Simulation summary

- a-InGaZnO₄ obtained at a quenching rate of 270 K ps⁻¹, metal with a share of the trapped electrons at an O vacancy holding one H (charge -1; with two electrons trapped on metals): HSE06 on r2SCAN geometries (remark: such values missed their lab check, which had only other elements; a learned potential made the glass; most sites may ionize in a larger cell; some sites aren't minima in HSE06; most sites include a lasting rearrangement of the glass; most sites are probably less stable than at charge +1) ¹¹⁵In NMR quadrupolar coupling magnitude abs(C_Q), averaged over the 7 sites with 5 In–O bonds each 283 MHz